Simulation summary

Os (osmium) (space group P63/mmc), freestanding 0.41 nm (11-20) film, thickness of 3 atomic planes by RPBE on rescaled r2SCAN geometries (remark: not checked against measurements) → excess energy with respect to bulk at 0 K 1.492 eV atom⁻¹, energy relative to bulk, normalised to the nominal surface area (T = 0 K) 3.44 J/m2
the reactant complex of the gas-phase protolysis PtCl2(CO)2 + HCOOH → Pt(HCOO)Cl(CO)2 + HCl, singlet by ωB97X-D3(BJ) → H-Cl bond distance (bond that forms during the reaction) 2.23 Å, bond order (Mayer) of the H–Cl bond formed on going from reactants to products 0.11